wurtzite CdSe, B replacing Cd (B_Cd), with the pure elements as reservoirs; rev-vdW-DF2 with HSE06 band edges (remark: not checked against measurements); formation energy (EF = Eg/2) 1.65 eV; preferred defect charge q with the electron chemical potential at mid-gap 1 e
anatase TiO2 in I41/amd, P on O's site, with the pure elements as reservoirs; r2SCAN with HSE06 band edges (remark: an unsure finite-size correction; not checked against measurements); formation energy (EF = Eg/2) -3.61 eV; preferred defect charge q with the electron chemical potential at mid-gap 7 e
4H-SiC, Na interstitial (Na_i), with the pure elements as reservoirs; DFT-HSE06 (remark: a lower state may be missing; not checked against measurements); formation energy (EF = Eg/2) 5.63 eV; preferred defect charge q with the electron chemical potential at mid-gap 1 e; formation energy at the VBM for charge state +1 4.07 eV
alpha-Si3N4 in P31c, Nb on Si's site, on the 6c site with 4 N neighbours at a mean 1.74 Å, with the pure elements as reservoirs; DFT-HSE06 (remark: a hybrid suits this metal reservoir poorly; not checked against measurements); formation energy (EF = Eg/2) 2.62 eV; preferred defect charge q with the electron chemical potential at mid-gap 0.00 e; formation energy at the VBM for charge state +1 -0.24 eV; formation energy at the VBM for charge state 0 2.62 eV; formation energy at the VBM for charge state -1 6.59 eV; formation energy at the VBM for charge state -3 17.59 eV
A-La2O3, Gd replacing La (Gd_La), with the pure elements as reservoirs; r2SCAN with HSE06 band edges (remark: the guest's 4f shell is frozen; not checked against measurements); formation energy (EF = Eg/2) 0.01 eV; preferred defect charge q with the electron chemical potential at mid-gap 0.00 e
ZnInGaO4 in R3m, Ir replacing Zn (Ir_Zn), with the pure elements as reservoirs; rev-vdW-DF2 with HSE06 band edges (remark: not checked against measurements); formation energy (EF = Eg/2) 3.08 eV; preferred defect charge q with the electron chemical potential at mid-gap 2 e
zinc-blende GeSi in F-43m, interstitial Au, with the pure elements as reservoirs; r2SCAN with HSE06 band edges (remark: a lower state may be missing; not checked against measurements); formation energy (EF = Eg/2) 2.85 eV; preferred defect charge q with the electron chemical potential at mid-gap 1 e
ZrO2 in P42/nmc, Sr on Zr's site, with the pure elements as reservoirs; DFT-HSE06 (remark: a hybrid suits this metal reservoir poorly; not checked against measurements); formation energy (EF = Eg/2) 4.17 eV; preferred defect charge q with the electron chemical potential at mid-gap -2 e; formation energy at the VBM for charge state 0 6.71 eV; formation energy at the VBM for charge state -2 9.91 eV